Simulation summary

r2SCAN predicts that B2 O6 Si1 Sr1 (space group R3̄, No. 148) (temp. 600 K) has a median speed (heat carriers along the worst direction) of 3.1 km/s and a median lifetime (heat carriers along the worst direction) of 7.6 ps.

r2SCAN predicts that Ag2 Cu1 F6 (space group P2₁/c, No. 14) (temp. 300 K) has a median speed (heat carriers along the worst direction) of 0.93 km/s and a median lifetime (heat carriers along the worst direction) of 2.3 ps.

r2SCAN predicts that CuSO4 (space group C2/c) (at 300 K) has a median speed (heat carriers along the best direction) of 2.6 km/s and a median lifetime (heat carriers along the best direction) of 11 ps.

r2SCAN+rVV10 gives Na1 P1 Sn1 (space group P6₃mc, No. 186) (temp. 600 K) a median speed (heat carriers along the best direction) of 1.6 km/s and a median lifetime (heat carriers along the best direction) of 5.3 ps.

r2SCAN predicts that Al1 C2 Ti3 (space group P6₃/mmc, No. 194) (temp. 300 K) has a median speed (heat carriers along the worst direction) of 2.5 km/s and a median lifetime (heat carriers along the worst direction) of 15 ps.

r2SCAN predicts that Mn1 O6 Pt1 Sr1 (space group P312, No. 149) (temp. 300 K) has a median speed (heat carriers along the worst direction) of 1.6 km/s and a median lifetime (heat carriers along the worst direction) of 12 ps.

r2SCAN+U+rVV10 gives Mo1 O5 P1 (space group P4/n, No. 85) (temp. 600 K) a median speed (heat carriers along the best direction) of 2.7 km/s and a median lifetime (heat carriers along the best direction) of 6.1 ps.

r2SCAN gives AuO (space group C2/c) (at 300 K) a median speed (heat carriers along the worst direction) of 0.99 km/s and a median lifetime (heat carriers along the worst direction) of 29 ps.

r2SCAN+rVV10 predicts that Ga1 S3 Si1 (space group P3̄1m, No. 162) (temp. 300 K) has a median speed (heat carriers along the worst direction) of 2.3 km/s and a median lifetime (heat carriers along the worst direction) of 38 ps.

r2SCAN predicts that Na1 S2 Tb1 (space group R3̄m, No. 166) (temp. 600 K) has a median speed (heat carriers along the best direction) of 1.7 km/s and a median lifetime (heat carriers along the best direction) of 3.5 ps.

r2SCAN+rVV10 predicts that AgIn4AlSe8 (space group P-42m) (at 300 K) has a median speed (heat carriers along the best direction) of 1.0 km/s and a median lifetime (heat carriers along the best direction) of 12 ps.

r2SCAN+rVV10 gives MgAl2Te4 (space group I-42m) (at 300 K) a median speed (heat carriers along the best direction) of 1.4 km/s and a median lifetime (heat carriers along the best direction) of 23 ps.

r2SCAN+rVV10 predicts that P2 Se6 Zr1 (space group R3, No. 146) (temp. 600 K) has a median speed (heat carriers along the best direction) of 1.4 km/s and a median lifetime (heat carriers along the best direction) of 7.5 ps.

r2SCAN+rVV10 gives Ag1 Cs1 Np1 S3 (space group Cmcm, No. 63) (temp. 300 K) a median speed (heat carriers along the worst direction) of 0.92 km/s and a median lifetime (heat carriers along the worst direction) of 19 ps.

r2SCAN gives B1 Ca1 Lu1 O4 (space group Pnma, No. 62) (temp. 600 K) a median speed (heat carriers along the best direction) of 2.4 km/s and a median lifetime (heat carriers along the best direction) of 1.2 ps.

r2SCAN predicts that C2 Na2 Pt1 (space group P3̄m1, No. 164) (temp. 600 K) has a median speed (heat carriers along the best direction) of 6.7 km/s and a median lifetime (heat carriers along the best direction) of 2.2 ps.

r2SCAN predicts that As2 O4 Zn1 (space group P4₂/mbc, No. 135) (temp. 300 K) has a median speed (heat carriers along the worst direction) of 1.8 km/s and a median lifetime (heat carriers along the worst direction) of 7.9 ps.

r2SCAN+U gives CrNbF6 (space group P-1) (at 300 K) a median speed (heat carriers along the worst direction) of 1.6 km/s and a median lifetime (heat carriers along the worst direction) of 2.1 ps.

r2SCAN predicts that Li1 Rh1 S2 (space group P3̄m1, No. 164) (temp. 300 K) has a median speed (heat carriers along the worst direction) of 1.5 km/s and a median lifetime (heat carriers along the worst direction) of 7.3 ps.

r2SCAN+U predicts that NiAsO4 (space group I41md) (at 300 K) has a median speed (heat carriers along the worst direction) of 2.9 km/s and a median lifetime (heat carriers along the worst direction) of 6.1 ps.

r2SCAN+rVV10 predicts that Ga2 S1 Se1 (space group P3̄m1, No. 164) (temp. 300 K) has a median speed (heat carriers along the best direction) of 2.0 km/s and a median lifetime (heat carriers along the best direction) of 33 ps.

r2SCAN predicts that B2 Ca1 Rh3 (space group P6/mmm, No. 191) (temp. 300 K) has a median speed (heat carriers along the best direction) of 2.9 km/s and a median lifetime (heat carriers along the best direction) of 11 ps.

r2SCAN+rVV10 gives 2H-MoS2 (space group P63/mmc) (at 300 K) a median speed (heat carriers along the worst direction) of 1.4 km/s and a median lifetime (heat carriers along the worst direction) of 46 ps.

r2SCAN+rVV10 gives Ga2 Ni1 S4 (space group P3̄m1, No. 164) (temp. 300 K) a median speed (heat carriers along the best direction) of 2.3 km/s and a median lifetime (heat carriers along the best direction) of 23 ps.

r2SCAN+rVV10 predicts that Mg1 O4 W1 (space group C2/c, No. 15) (temp. 300 K) has a median speed (heat carriers along the best direction) of 2.4 km/s and a median lifetime (heat carriers along the best direction) of 8.5 ps.

r2SCAN gives Sr2MnS3 (space group Pnma) (at 300 K) a median speed (heat carriers along the best direction) of 1.8 km/s and a median lifetime (heat carriers along the best direction) of 5.8 ps.

r2SCAN+U gives O4 Sc1 W1 (space group Cmmm, No. 65) (temp. 300 K) a median speed (heat carriers along the best direction) of 3.3 km/s and a median lifetime (heat carriers along the best direction) of 7.8 ps.

r2SCAN+U predicts that FeIn2PuO8 (space group Cmmm) (at 300 K) has a median speed (heat carriers along the worst direction) of 1.8 km/s and a median lifetime (heat carriers along the worst direction) of 5.8 ps.

r2SCAN gives O6 Sn1 Sr1 Te1 (space group P312, No. 149) (temp. 300 K) a median speed (heat carriers along the worst direction) of 1.6 km/s and a median lifetime (heat carriers along the worst direction) of 15 ps.

r2SCAN+rVV10 gives Cr1 P1 S3 Se1 (space group C2/m, No. 12) (temp. 600 K) a median speed (heat carriers along the best direction) of 2.6 km/s and a median lifetime (heat carriers along the best direction) of 12 ps.

r2SCAN gives C1 F1 N2 Y1 (space group P2₁/m, No. 11) (temp. 600 K) a median speed (heat carriers along the best direction) of 2.7 km/s and a median lifetime (heat carriers along the best direction) of 3.4 ps.

r2SCAN gives Nd2Ti2O5S2 (space group I4/mmm) (at 300 K) a median speed (heat carriers along the best direction) of 2.7 km/s and a median lifetime (heat carriers along the best direction) of 4.3 ps.